DFT results

Zn2GeSiN4 (I-4), temperature: 300, carriers: electrons, doping: 19 | DFT-r2SCAN | ratio of the maximum n-type power factor along the best axis to the worst-axis power factor at the same carrier concentration (AMSET, 300 K): 1.0 | ZT at optimal n-type doping (T = 300 K, assumed κ_L): 0.15 | deformation potential Ξ of the conduction band: 6.9 eV | AMSET input high-frequency relative permittivity: 5.2 | zero-frequency dielectric constant ε(0) given to AMSET: 9.7 | ħω_po: 79 meV